Computed values

crystal, symmetry, case, method, theoretical bandgap energy [eV]
Mg2TiO4, Imma, -, DFT-HSE06, 5.2
C₁₄H₁₄N₄O₆, No. 2, "+2.4% uniaxial deformation along [010], cell otherwise fixed", RS-DDH, 5.1
BaCa₃Ni₆Cu₂, No. 160, -, DFT-r2SCAN, 0.0
Co4PdCu, P-6, on the lattice of Co4NiCu, DFT-HSE06, 0.0